First-principles data

rev-vdW-DF2//r²SCAN+rVV10 predicts that an inhibitor layer of methanesulfonic acid (bound by MeSO3H + OH* → CH3SO3* + H2O) on amorphous Al2O3 with 7.2 OH per 100 Å² of surface (1.11 nm² cell) (remark: r2SCAN+rVV10 missed its lab check on layers' densities and losses; one patch of a glass that a learned potential made; the slab has a lower form) has a reaction energy per newly adsorbed molecule as the surface density rises from 0 to 0.9 molecules/nm² of -1.18 eV, a reaction energy per newly adsorbed molecule as the surface density rises from 0.9 to 1.8 molecules/nm² of -1.16 eV, a reaction energy per newly adsorbed molecule as the surface density rises from 1.8 to 2.7 molecules/nm² of -0.63 eV, a reaction energy per newly adsorbed molecule as the surface density rises from 2.7 to 3.6 molecules/nm² of -0.54 eV and a reaction energy per newly adsorbed molecule as the surface density rises from 3.6 to 4.5 molecules/nm² of 0.35 eV. optB88-vdW//r²SCAN+rVV10 gives an inhibitor layer of hexanethiol (bound by HexSH → C6H13S* + ½ H2) on bare W(110) (1.48 nm² cell) (remark: r2SCAN+rVV10 missed its lab check on layers' densities and losses) a reaction energy per newly adsorbed molecule as the surface density rises from 0 to 0.7 molecules/nm² of -2.78 eV, a reaction energy per newly adsorbed molecule as the surface density rises from 0.7 to 1.3 molecules/nm² of -2.98 eV, a reaction energy per newly adsorbed molecule as the surface density rises from 1.3 to 2 molecules/nm² of -2.88 eV, a reaction energy per newly adsorbed molecule as the surface density rises from 2 to 2.7 molecules/nm² of -2.89 eV, a reaction energy per newly adsorbed molecule as the surface density rises from 2.7 to 3.4 molecules/nm² of -2.54 eV and a reaction energy per newly adsorbed molecule as the surface density rises from 3.4 to 4 molecules/nm² of -3.05 eV. rev-vdW-DF2 predicts that an ordered monolayer of the carboxylic acid C7H5F9O2 (R-COOH → RCOO* + ½ H2, R = 1H,1H,2H,2H-perfluorohexyl) on bare Cu(111) substrate (remark: not checked against measurements; a small difference, which magnifies errors) has a reaction energy per additional molecule as coverage goes from 2.60 to 3.04 nm⁻² (negative if favourable) of -1.7 eV and a reaction energy per additional molecule as coverage goes from 3.04 to 3.64 nm⁻² (negative if favourable) of -1.0 eV. optB88-vdW on rev-vdW-DF2 geometries predicts that an ordered monolayer of the thiol C8H18S (R-SH → RS* + H*, R = octyl, H* on a surface anion) on bare monoclinic HfO2(001) (remark: not checked against measurements; a small difference, which magnifies errors; at one density or more, includes a rearrangement of the surface) has a reaction energy per additional molecule as coverage goes from 2.53 to 3.79 nm⁻² (negative if favourable) of -2.4 eV. BEEF-vdW on rev-vdW-DF2 geometries gives an ordered monolayer of the carboxylic acid C13H10O2 (R-COOH → RCOO* + ½ H2, R = biphenyl-4-yl) on bare Ru(0001) (remark: not checked against measurements; a small difference, which magnifies errors) a reaction energy per additional molecule as coverage goes from 3.17 to 3.97 nm⁻² (negative if favourable) of -2.1 eV and a reaction energy per additional molecule as coverage goes from 3.97 to 4.54 nm⁻² (negative if favourable) of -0.6 eV. ωB97M-V//r²SCAN+rVV10 predicts that an inhibitor layer of 3-hexyne (bound by hexyne + H* → C6H11*) on amorphous SiO2 with 4.1 OH per 100 Å² of surface (1.45 nm² cell) (remark: r2SCAN+rVV10 missed its lab check on layers' densities and losses; one patch of a glass that a learned potential made; the slab has a lower form; this layer may not form) has a reaction energy per newly adsorbed molecule as the surface density rises from 0 to 0.7 molecules/nm² of -1.64 eV, a reaction energy per newly adsorbed molecule as the surface density rises from 0.7 to 1.4 molecules/nm² of -1.46 eV, a reaction energy per newly adsorbed molecule as the surface density rises from 1.4 to 2.1 molecules/nm² of -1.53 eV, a reaction energy per newly adsorbed molecule as the surface density rises from 2.1 to 2.8 molecules/nm² of -1.42 eV, a reaction energy per newly adsorbed molecule as the surface density rises from 2.8 to 3.4 molecules/nm² of -1.24 eV and a reaction energy per newly adsorbed molecule as the surface density rises from 3.4 to 4.1 molecules/nm² of -0.50 eV. optB88-vdW on rev-vdW-DF2 geometries gives an ordered monolayer of the carboxylic acid C7H6O2 (R-COOH → RCOO* + H*, R = phenyl, H* on a surface anion) on bare Cu2O(111) (remark: not checked against measurements; a non-stoichiometric surface may be more stable; a small difference, which magnifies errors; at one density or more, not every molecule is bonded to the surface; at one density or more, protons moved, so the layer isn't quite the equation's product; at one density or more, includes a rearrangement of the surface) a reaction energy per additional molecule as coverage goes from 3.23 to 4.84 nm⁻² (negative if favourable) of -1.5 eV. r²SCAN+rVV10 on rev-vdW-DF2 geometries predicts that an ordered monolayer of the phosphonic acid C12H24F3O3P (R-PO(OH)2 → RPO3H* + ½ H2, R = 12,12,12-trifluorododecyl) on bare Mo(110) substrate (remark: not checked against measurements; a small difference, which magnifies errors) has a reaction energy per additional molecule as coverage goes from 3.58 to 4.09 nm⁻² (negative if favourable) of -4.4 eV and a reaction energy per additional molecule as coverage goes from 4.09 to 4.77 nm⁻² (negative if favourable) of -4.9 eV.